Simulation summary

[r²SCAN] tetragonal PdPt2Cu in P4/mmm: εd of occupied Cu states = -2.25 eV
[r2SCAN fit to orders] orthorhombic BaMnSbAs in Imm2, transition: Néel: θCW (fit to energies of magnetic configurations) = -2021 K, width of the magnon spectrum from mapping the energies of magnetic orders onto a spin model = 119 meV, magnon speed from a fit to the energies of magnetic configurations = 38.6 km/s